cubic RuCuAl in No. 216, (110) slab, slab thickness = 6.0 Å; PW91 (remark: doubtful: it includes the strain energy of another functional's geometry); surface energy: 1.37 J/m²
orthorhombic TlSbSn2O6 in No. 38, (010) slab, slab thickness = 5.8 Å; PBEsol; surface energy: 0.51 J/m²
cubic Nb in No. 229, (110) slab, slab thickness = 9.2 Å; EAM (force field); surface energy: 2.04 J/m² [lab value: Nb (Im-3m): mean surface energy = 2.1 J/m² (high temperature, printed temperature unit doubtful)]
chalcopyrite CuGaTe2 in No. 122, (110) slab, slab thickness = 8.5 Å; SevenNet-0+D3(BJ) (machine-learned potential); surface energy: 0.51 J/m²
WMoSi4 in Cmmm, (010) surface, 11.7 Å film; PBEsol; surface energy: 2.72 J/m²
tetragonal CoAgAl2 in No. 99, (110) slab, slab thickness = 6.8 Å; PBEsol; surface energy: 1.24 J/m²
TiTaSi4 in F222, (110) surface, 8.3 Å film; r²SCAN (remark: doubtful: it includes the strain energy of another functional's geometry); surface energy: 2.57 J/m²
rhombohedral NaNbO3 in No. 161, (11-20) slab, slab thickness = 8.1 Å; MACE-MPA-0 (machine-learned potential); surface energy: 0.83 J/m²
beta-Sn3N4, (0001) slab, slab thickness = 6.9 Å; r²SCAN (remark: doubtful: it includes the strain energy of another functional's geometry); surface energy: 1.77 J/m²
tetragonal CuAuSn in No. 139, (001) slab, slab thickness = 19.4 Å; LDA (remark: doubtful: it includes the strain energy of another functional's geometry); surface energy: 1.01 J/m²
orthorhombic Ta2O5 in No. 65, (010) slab, slab thickness = 19.4 Å; PET-MAD-S 1.6 (machine-learned potential); surface energy: 0.77 J/m²
Ni2In3 in P-3m1, (0001) surface, 5.2 Å film; LDA; surface energy: 1.24 J/m²
Ti2PtNiSi2 in P21/m, (010) surface, 7.4 Å film; MACE-MPA-0 (machine-learned potential); surface energy: 2.29 J/m²
B1 YN, (110) slab, slab thickness = 3.5 Å; PBE; surface energy: 1.58 J/m²
tetragonal AgPdMn2As2 in No. 115, (001) slab, slab thickness = 6.5 Å; PBEsol (remark: not the ground state); surface energy: 0.72 J/m²
orthorhombic Ga2AlSbAs2 in No. 44, (100) slab, slab thickness = 4.1 Å; PBEsol; surface energy: 0.56 J/m²
monoclinic ordered In0.25Ga0.25Al0.5N in No. 8, (010) slab, slab thickness = 8.1 Å; PET-MAD-S 1.6+D3(BJ) (machine-learned potential); surface energy: 2.14 J/m²
MnP-type PtSi, (001) slab, slab thickness = 12.0 Å; optB88-vdW (remark: doubtful: it includes the strain energy of another functional's geometry); surface energy: 1.56 J/m²
trigonal In2AlSb3 in No. 156, (11-20) slab, slab thickness = 9.1 Å; PET-OMat-S (machine-learned potential); surface energy: 0.38 J/m²
orthorhombic CsNC in No. 38, (010) slab, slab thickness = 11.5 Å; MACE-MPA-0 (machine-learned potential); surface energy: 0.18 J/m²
wurtzite GaP in No. 186, (10-10) slab, slab thickness = 9.9 Å; PBE; surface energy: 0.63 J/m² [lab value: GaP (F-43m): surface energy = 0.94 J/m² ((110) face, fracture energy, fracture experiments)]
Cu2HgZn in Pmmm, (110) surface, 4.3 Å film; PBE (remark: doubtful: it includes the strain energy of another functional's geometry); surface energy: 0.65 J/m²
orthorhombic BaTa2O6 in No. 55, (100) slab, slab thickness = 6.1 Å; SevenNet-l3i5+D3(BJ) (machine-learned potential); surface energy: 1.01 J/m²
monoclinic ordered LiGa0.5Al0.5O2 in No. 12, (010) slab, slab thickness = 5.7 Å; r2SCAN+rVV10 (remark: doubtful: it includes the strain energy of another functional's geometry); surface energy: 2.12 J/m²
vacancy-ordered double perovskite Rb2SnBr6, (111) slab, slab thickness = 12.3 Å; r²SCAN; surface energy: 0.07 J/m²
zinc-blende AlAs in No. 216, (110) slab, slab thickness = 8.0 Å; r2SCAN+D3(BJ); surface energy: 0.99 J/m²
tetragonal WGeSi in No. 107, (110) slab, slab thickness = 11.5 Å; PBE (remark: doubtful: it includes the strain energy of another functional's geometry); surface energy: 1.95 J/m²
orthorhombic ScVSiGe in No. 26, (010) slab, slab thickness = 10.1 Å; PBEsol; surface energy: 2.09 J/m²
orthorhombic W2MoSi6 in No. 21, (001) slab, slab thickness = 19.8 Å; PBEsol; surface energy: 2.26 J/m²
orthorhombic NbWMo in No. 42, (010) slab, slab thickness = 11.2 Å; PBE (remark: doubtful: it includes the strain energy of another functional's geometry); surface energy: 2.82 J/m²
orthorhombic In2AlNAs2 in No. 44, (100) slab, slab thickness = 5.8 Å; r²SCAN (remark: doubtful: it includes the strain energy of another functional's geometry); surface energy: 0.62 J/m²
monoclinic In2AlP2As in No. 8, (010) slab, slab thickness = 10.3 Å; PBE+D3 (remark: doubtful: it includes the strain energy of another functional's geometry); surface energy: 0.82 J/m²